Formula & Symmetry & Method & Result \\
\hline
barium platinate (BaPtO3) & P6_3mc & r2SCAN & ρ 8.07 g/cm³; energy relative to the most stable decomposition products 23 meV per atom; cohesion energy 4.94 eV per atom \\
Mo18O49 & P2/m & r2SCAN+U & ρ 4.72 g/cm³; energy relative to the most stable decomposition products 31 meV per atom; density of states at the Fermi level 0.09 per eV per atom \\
Li$_{6}$NBr$_{3}$ & I4/m & r2SCAN & ρ 2.78 g/cm³; energy relative to the most stable decomposition products 28 meV per atom; cohesion energy 3.04 eV per atom \\
K$_{3}$ZnH$_{5}$ & I4/mcm & r2SCAN+rVV10 & ρ 2.07 g/cm³; energy relative to the most stable decomposition products -2 meV per atom; cohesion energy 2.12 eV per atom \\
Ba$_{3}$MnSe$_{5}$ & I4/mcm & r2SCAN+rVV10 & maximum magnetic moment on an individual atom 3.05 μ_B; saturation magnetization 0.00 T \\
sodium tetrathioantimonate (Na$_{3}$SbS$_{4}$) & I$\bar{4}$2m & PBE & ρ 2.24 g/cm³; cohesion energy 3.03 eV per atom \\
Heusler Ru$_{2}$TiAl & - & the RPA on formation and cohesion (on PBEsol's orbitals) & E$_{coh}$ (RPA) 5.88 eV per atom \\
LaMnI & P$\bar{3}$m1 & r2SCAN+rVV10 & maximum magnetic moment on an individual atom 3.60 μ_B; saturation magnetization 0.00 T; magnitude of the spin polarization at the Fermi level 0.0 %; energy gain of the FM state over the most stable alternative spin configuration -307 meV per magnetic atom \\